{"formula": "scandium aluminum niobium oxide Sc₂AlNbO₇", "sg": "Cm, #8", "xc": "SevenNet-l3i5 (machine-learned potential)", "softest optical mode frequency at q = 0 (negative if unstable) [cm⁻¹]": 91.29}
{"formula": "V-Al compound V₇Al", "sg": "R-3m, #166", "case": "Ge substituting for Al, sublattice concentration 1/4", "xc": "DFT-r2SCAN", "substitution energy E_sub [eV]": -0.4}
{"formula": "Zr-In-Al compound Zr₆InAl", "sg": "Pm-3, #200", "case": "neutral Al on the In site, 32-atom host supercell", "xc": "r2SCAN+SOC", "mean density of states in a window of roughly ±0.4 eV centred on E_F [states/eV per atom]": 1.078}
{"formula": "CNbSnV", "sg": "P-6m2, #187", "case": "neutral vanadium monovacancy, 32-atom supercell, referenced to the pure elements", "xc": "rev-vdW-DF2", "remark": "doubtful: it includes the strain energy of another functional's geometry", "defect formation energy [eV]": 2.4}
{"formula": "Cd₃SSe₆Zn₄", "sg": "Cm, #8", "case": "Ga substituting for Zn (site 3 of 4), sublattice concentration 1/12", "xc": "SOGGA", "calculated max. energy gap near E_F [eV]": 0.627, "calculated HOMO-LUMO energy gap ΔE_HL [eV]": 0.000}
{"formula": "FeCo4Pd3B8", "sg": "P1", "xc": "DFT-PBEsol", "mass density [g/cc]": 8.471, "avg. NN distance r_NN [Å]": 1.954, "unit-cell parameter a [Å]": 4.002, "length of lattice vector b [Å]": 5.548, "unit-cell parameter c [Å]": 6.158, "mean bond length at the Pd site for 7-fold coordination [Å]": 2.249}
{"formula": "Nb-W compound NbW₂", "sg": "P-3m1, #164", "case": "(10-10) face, t_film = 15.6 Å", "xc": "DFT-r2SCAN", "calculated E_g [eV]": 0.0}
{"formula": "zirconium tantalum carbide ZrTa₅C₆", "sg": "Cmmm, #65", "case": "(010) face, t_film = 13.4 Å", "xc": "DFT-r2SCAN", "surface energy σ [J/m2]": 1.7}
{"formula": "Ni-Cu-Al compound NiCuAl₂", "sg": "R3m, #160", "case": "(11-20) face, t_film = 6.8 Å", "xc": "DFT-PBEsol", "surface energy σ [J/m2]": 1.5}
{"formula": "lanthanum bismuth oxide La₆BiO₁₂", "sg": "R-3, #148", "case": "Cl substituting for O (next to 1 Bi), sublattice concentration 1/24", "xc": "DFT-r2SCAN", "substitution energy E_sub [eV]": -0.5}
{"formula": "As₂BCs₃", "sg": "C2/c, #15", "case": "(110) face, t_film = 20.2 Å", "xc": "PET-MAD-S 1.6 (machine-learned potential)", "surface energy σ [J/m2]": 0.2}
{"formula": "HfTa2Nb2C5", "sg": "R-3m", "case": "Zr substituting for Ta, 1 in 8", "xc": "DFT-r2SCAN", "substitution energy E_sub [eV]": -0.8}